When Zn on Ga's site next to Zn on Ga's site in InGaZnO4 in P2/m (Ga and Zn ordered in rows, charge +1, spin 3/2, about Cs symmetry, nucleus: In with 6 O at 2.15 to 2.23 Å, 6.59 Å from the atom with the most spin) is calculated with r2SCAN on HSE06 geometries (remark: the isotropic part lacks core polarization), the isotropic hyperfine coupling constant a_iso for ¹¹⁵In is -22.6 MHz and the anisotropic ¹¹⁵In hyperfine interaction constant b (A∥ = a + 2b) is 0.29 MHz.

We ran r2SCAN on HSE06 geometries on a complex of the silicon vacancy and zirconium substituting for silicon in α-quartz silicon dioxide (charge -1, spin 1/2, about C1 symmetry, nucleus: Si with 4 O at 1.61 to 1.62 Å, 4.15 Å from the atom with the most spin) and found that its Voronoi spin population of the atom is 0.000 electrons.